Within r2SCAN meta-GGA, ZrNb3O8 [P-4m2] is found to have a computed bandgap of 0.00 eV. Within r²SCAN+rVV10, BiAl2In3Sb4 [No. 160] is found to have a ΔH_f of -0.16 eV atom⁻¹. Cs2CuSbSe4 [Fddd] was studied in r2SCAN meta-GGA, where its calculated density equals 4.53 g cm⁻³ and its cohesive energy equals 3.00 eV atom⁻¹. Within HSE06, intrinsic part, bands filled at 300 K, BiSbPo [No. 156] is found to have a HSE06 SHC of 735 ħ/e S/cm and an unconventional spin Hall conductivity (HSE06, spin polarisation along the spin flow) of 137 ħ/e S/cm. Ti2WB2C2 [R-3m] was studied in linear response in r²SCAN, where its electron-phonon coupling constant equals 0.54. Within r2SCAN meta-GGA, MnFe3Ga [P21/m] is found to have a calculated density of 7.69 g cm⁻³, an energy above the lowest-energy combination of other phases of 82 meV per atom, a cohesive energy of 4.05 eV atom⁻¹ and a density of states at the Fermi energy of 0.53 per eV per atom. Within r2SCAN meta-GGA, BiHg2Ca2Na2K2SbAs2 [No. 31] is found to have a ΔH_f of -0.70 eV atom⁻¹. Within r2SCAN meta-GGA, a (013) slab of dicobalt silicide (Co2Si) [No. 62] is found to have a surface energy per unit area of 2.08 J m⁻².